When Tl3ErBr6 (space group C2, #5) is calculated with r2SCAN+rVV10, the effective mass of electrons is 0.71 m_0.
We ran HSE06 on BaRh2Sn2 (space group P4/nmm) and found that its theoretical energy band gap is 0.00 eV.
We ran r2SCAN on Ti2PdPt3 (space group Cmmm, #65) and found that its m(Ti) is 0.52 μB.
When Sr2LaTaO6 (space group C2/m, #12) is calculated with r2SCAN, the electron density-of-states effective mass is 1.1 m_0, the N_c at room temperature is 2.7e+19 cm⁻³, the E_CB2 − E_CB1 is 0.36 eV, the hole effective mass is 3.6 m_0, the valence-band density-of-states effective mass is 4.2 m_0 and the hole effective density of states (Nv) at room temperature is 2.1e+20 cm⁻³.